DFT results

Nb-Tl-In compound Nb6TlIn in Pm-3, 1 + 1 superlattice; DFT-r2SCAN; mean atomic volume: 18.8 Å3/atom
W2CoIr in Pmma, 1 + 1 superlattice; PET-OMat-S (machine-learned potential); mean atomic volume: 14.2 Å3/atom
Cu4LaLi2P4Y in P-3m1, 1 + 1 superlattice; SCAN; electronic density of states near the Fermi level (within about 0.4 eV): 0.076 states/eV per atom
Hf-V-Fe-Ni compound HfVFeNi in P4mm; DFT-PBEsol; mean atomic volume: 13.3 Å3/atom
Ag2AlGaS4 in P3m1, 1 + 1 superlattice; DFT-r2SCAN; harmonic average of the effective mass of holes over crystal directions: 0.640 m_e
Cu2GeSTe2 in Imm2; r2SCAN+SOC; electronic density of states near the Fermi level (within about 0.4 eV): 0.291 states/eV per atom
zirconium niobium carbide (ZrNbC) in P3m1, 3 + 3 superlattice; SCAN+rVV10; mean atomic volume: 15.4 Å3/atom
Nb-Mo-Al compound NbMo2Al in P4/mmm; rev-vdW-DF2; electronic density of states near the Fermi level (within about 0.4 eV): 0.945 states/eV per atom
ordered CsAuTe0.5Se0.5 in C2/m, 2 + 2 superlattice; DFT-r2SCAN (remark: doubtful); CBM effective mass: 0.38 m_e
AgAsGa3PSe2 in Pm, 2 + 2 superlattice; DFT-HSE06; computed band gap Eg: 1.28 eV
hafnium vanadium selenide (HfVSe4) in P-3m1, 1 + 1 superlattice; sX-LDA; net magnetization: 0.17 μ_B/atom
ordered ScAgCuIn0.5Ga0.5 in P-4m2, 3 + 3 superlattice; DFT-HSE06; formation energy per atom: -0.34 eV/atom
Cu2GeSe2Te in Cmc2_1; N12; strong-absorption onset (α = 10 μm⁻¹): 1.033 eV; reflectance at 589 nm: 36.53 %; index of refraction at 589 nm: 3.330; optical extinction coefficient at a wavelength of 589 nm: 1.496; index of refraction at 193 nm: 2.006; optical extinction coefficient at a wavelength of 193 nm: 1.956
Pt-Cu compound Pt3Cu2 in R-3m; r2SCAN+D3(BJ)-ATM; electronic density of states near the Fermi level (within about 0.4 eV): 0.758 states/eV per atom
HfPd2Cu in P4/mmm; r2SCAN+rVV10 (remark: doubtful: it includes the strain energy of another functional's geometry); formation energy per atom: -0.51 eV/atom
ordered Si0.5Ge0.5S2 in P-3m1, 2 + 2 superlattice; PET-OMAD-S+D3(BJ) (machine-learned potential); mean atomic volume: 17.5 Å3/atom
Mo-Cr compound MoCr5 in Cmmm; RPA@r2SCAN; formation energy per atom: 0.05 eV/atom
TaN in P63/mmc; PET-OMat-S (machine-learned potential); formation energy per atom: -1.10 eV/atom [lab value: TaN (phase not stated): formation enthalpy -58.2 kcal/mol (298 K)]
Cd3MgSe2S2 in R3m, 2 + 2 superlattice; DFT-r2SCAN; computed band gap Eg: 1.42 eV
BaInSnH in P3m1; DFT-r2SCAN; formation energy per atom: -0.59 eV/atom
Ir-Rh compound Ir4Rh in I4/m; DFT-r2SCAN; electronic density of states near the Fermi level (within about 0.4 eV): 0.998 states/eV per atom
Ti-Nb compound TiNb2 in Cmcm; DFT-r2SCAN; formation energy per atom: 0.05 eV/atom
La-Pt-Cu-Zn compound LaPtCuZn2 in P4/nmm; DFT-PBEsol; formation energy per atom: -0.51 eV/atom
MgZnSn2Sb4 in I-4, 1 + 1 superlattice; DFT-HSE06; formation energy per atom: -0.16 eV/atom
Mo-Ni compound MoNi in Pmma; DFT (LDA); computed band gap Eg: 0.00 eV
Ni-Pt-Zn compound NiPtZn6 in P4/mmm, 1 + 1 superlattice; DFT-r2SCAN; mean atomic volume: 13.3 Å3/atom
Li2Nb2FeRuPb2 in P-4m2, 2 + 2 superlattice; DFT-HSE06; mean atomic volume: 15.3 Å3/atom
TiCrAu10 in Pmma, 2 + 2 superlattice; DFT-r2SCAN; net magnetization: 0.43 μ_B/atom
ordered LiLuPdSi0.5Ge0.5 in R3m, 1 + 1 superlattice; DFT-r2SCAN; formation energy per atom: -0.75 eV/atom
PbSeS in P2/m, 1 + 1 superlattice; QSGW; strong-absorption onset (α = 10 μm⁻¹): 1.711 eV; reflectance at 589 nm: 27.77 %; index of refraction at 589 nm: 2.992; optical extinction coefficient at a wavelength of 589 nm: 0.796; index of refraction at 193 nm: 1.571; optical extinction coefficient at a wavelength of 193 nm: 1.919
Ti-Cu-Ni compound Ti2Cu5Ni5 in Pmma, 2 + 2 superlattice; EAM (force field); bulk modulus B: 116 GPa
Ag-Au compound AgAu in Pbcm, 2 + 2 superlattice; DFT-PBEsol; bulk modulus B: 143 GPa